Computed values

formula	system	method	remark	¹⁷O NMR quadrupolar coupling parameter C_Q [MHz]	quadrupolar asymmetry
InGaZnO4 in a low-density amorphous state at 5.53 g/cm³	O atom (neighbours Zn at 2.06 Å (which has 4 O), In at 2.09 Å (5 O), In at 2.12 Å (3 O), In at 2.17 Å (5 O); 2.53 Å from the defect) at an O vacancy holding one H (charge -1; as H on metal; the missing O was bonded to 1 In, 1 Ga and 1 Zn; nearest metals Ga at 1.8 Å, Zn at 1.9 Å, In at 2.6 Å, Ga at 2.8 Å and Ga at 3.4 Å)	LAK on r2SCAN geometries	such values missed their lab check; a learned potential made the glass; metals trap two of the electrons, and in HSE06 such forms are almost never as stable as charge +1; the sign means little, as η is near 1	1.91	0.98